Co2Pt3 (I4/mmm), Fe substituting for Co, 1 in 10 | DFT (PBEsol) | near-Fermi-level density of states (DOS, window half-width ≈ 0.4 eV): 1.056 states/eV per atom | degree of spin polarisation around E$_F$: -45.15 % | net spin magnetisation per cell: 25.77 Bohr magnetons | maximum site-projected spin moment: 3.032 Bohr magnetons
CoRhW$_2$ (#139), Ru-on-Co substitution, 1 of 8 replaced | hybrid DFT (HSE06) | near-Fermi-level density of states (DOS, window half-width ≈ 0.4 eV): 0.405 states/eV per atom
Mo$_5$W$_2$Nb (#139) | hybrid DFT (HSE06) | near-Fermi-level density of states (DOS, window half-width ≈ 0.4 eV): 0.372 states/eV per atom
Ti$_3$HfC$_2$N$_2$ (#166) | hybrid DFT (HSE06) | near-Fermi-level density of states (DOS, window half-width ≈ 0.4 eV): 0.257 states/eV per atom
SrCoO2Br (Cmcm), Te substituting for Br, 1 in 6 | DFT (r2SCAN) | near-Fermi-level density of states (DOS, window half-width ≈ 0.4 eV): 0.130 states/eV per atom | degree of spin polarisation around E$_F$: -44.25 % | net spin magnetisation per cell: 11 Bohr magnetons | maximum site-projected spin moment: 1.759 Bohr magnetons
Sc6O (P-31m), neutral O vacancy, 28-atom cell | hybrid DFT (HSE06) | near-Fermi-level density of states (DOS, window half-width ≈ 0.4 eV): 1.110 states/eV per atom
Cr$_4$Mo (#87) | BEEF-vdW (remark: doubtful: the average over energy may be far from the value at the Fermi level itself, and can even change the other way) | near-Fermi-level density of states (DOS, window half-width ≈ 0.4 eV): 0.822 states/eV per atom
Zn$_4$Sc$_3$La (#123), Ta-on-Sc substitution (site 2 of 3), 1 of 12 replaced | MS-B86bl | near-Fermi-level density of states (DOS, window half-width ≈ 0.4 eV): 0.848 states/eV per atom